Computed values

| Crystal | Space group | Case | Method | Remark | Result |
|---|---|---|---|---|---|
| monoclinic AgMnO$_4$ (silver manganese oxide) | P2$_1$/c | molybdenum on the manganese site (Mo$_\text{Mn}$) | r2SCAN with HSE06 band edges | - | ε(0/−) − E$_v$ 0.17 eV; E$_c$ − ε(0/−) 1.27 eV |
| tetragonal Co-Ir-Ga compound Co$_2$IrGa$_3$ | P4/mmm | - | r2SCAN + SOC | - | magnetic anisotropy constant K 0.46 MJ/m³; magnetocrystalline anisotropy energy 0.11 meV per magnetic atom |
| MoTe2 | P21/m | holes | r2SCAN + SOC | The undoped crystal's own electrons and holes change the coefficient by 10 μV/K or more up to 10²⁰ per cm³ at 300 K, up to 10²¹ at 600 K and up to 10²¹ at 900 K, and the second set's often at heavier doping and lower temperature too. Those values, of which some even have their sign reversed, hang on the overlap, and on giving electrons and holes the same relaxation time. r2SCAN can close a real gap | S (900 K, doping 1e+18 cm⁻³) -3 μV K⁻¹; S (900 K, doping 1e+19 cm⁻³) -2 μV K⁻¹; S (900 K, doping 1e+20 cm⁻³) 7 μV K⁻¹ |
| YNiSb | F-43m | - | GW (G₀W₀@r2SCAN) | - | calculated minimum vertical gap between the valence and conduction bands 1.42 eV; calculated E$_{gap}$ with SO coupling 0.53 eV; calculated min. direct gap (incl. SOC) 1.28 eV |
| orthorhombic SrTb$_2$O$_4$ (strontium terbium oxide) | Pnma | - | r2SCAN | - | Fröhlich coupling constant α for holes 5.26; hole polaron binding energy 345 meV |
| tetragonal Cs$_3$Hg$_2$F$_7$ (cesium mercury fluoride) | I4/mmm | - | r2SCAN | - | main component V$_{zz}$ of the EFG tensor at Hg -6.34 ×10²¹ V/m²; (V$_{xx}$ − V$_{yy}$)/V$_{zz}$ at the Hg site 0.00; magnitude of C$_Q$(Hg) 59.3 MHz; maximum mercury nuclear quadrupole resonance (NQR) frequency 29.7 MHz |
| trigonal ordered Sr$_{0.5}$Ca$_{0.5}$AuP | P$\bar{3}$m1 | - | r2SCAN | - | main component V$_{zz}$ of the EFG tensor at Au 53.7 ×10²¹ V/m²; (V$_{xx}$ − V$_{yy}$)/V$_{zz}$ at the Au site 0.00; magnitude of C$_Q$(Au) 711 MHz; maximum gold nuclear quadrupole resonance (NQR) frequency 355 MHz |
| tetragonal Ir-Pd-Pt compound IrPdPt$_2$ | P4/mmm | - | r2SCAN | - | main component V$_{zz}$ of the EFG tensor at Pt -0.66 ×10²¹ V/m²; (V$_{xx}$ − V$_{yy}$)/V$_{zz}$ at the Pt site 0.00 |